Crystal  Symmetry  Case  Functional  Formation energy per atom [eV per atom]  measured
calcium lanthanum arsenide (Ca5La3As6)  R3  -  r²SCAN  -1.5  -
barium beryllium zirconium chloride (Ba3BeZr6Cl18)  R-3c  -  r²SCAN+rVV10  -2.3  -
cesium silver chromium iodide (Cs2AgCrI6)  Fm-3m  -  r²SCAN+rVV10  -1.0  -
Ti2CoNi  Fm-3m  -  r²SCAN  -0.4  -
potassium silver sulfide (K2Ag4S3)  C2/m  -  r²SCAN  -0.6  -
angelellite (Fe4O3(AsO4)2)  P-1  -  r²SCAN+U  -1.6  -
InGeTe  P-3m1  spin-unpolarized  r²SCAN+rVV10  -0.3  -
Gd2AlBC2  R-3m  -  r²SCAN  -0.3  -
sodium lanthanum tantalum oxide (NaLaTa2O7)  I-4m2  -  r²SCAN  -3.2  -
Hg(CN)2  I-42d  -  r²SCAN+rVV10  0.6  formation enthalpy = 62.8 kcal/mol (298 K)
calcium manganese silicide (CaMnSi)  I4/mmm  -  r²SCAN  -0.5  -
strontium nickel cobalt oxide (Sr2NiCoO5)  Ima2  -  r²SCAN+U  -2.0  -